DD-PBE0 on HSE06 geometries gives substitutional Be on the Al site in alpha-aluminium oxide (q = +2, S = 3/2, approximately C3 symmetry) an integrated spin density summed over all Al sites of -0.06 electrons, an integrated spin density summed over all Be sites of -0.01 electrons and an integrated spin density summed over all O sites of 3.07 electrons. PBEsol on HSE06 geometries predicts that the vacancy–Y complex (V_Al–Y_Al) in wurtzite aluminium nitride (space group P63mc, no. 186) (q = -1, S = 1, approx. Cs point group) has an integrated spin density summed over all Al sites of 0.05 electrons, an integrated spin density summed over all N sites of 1.94 electrons and an integrated spin density summed over all Y sites of 0.01 electrons.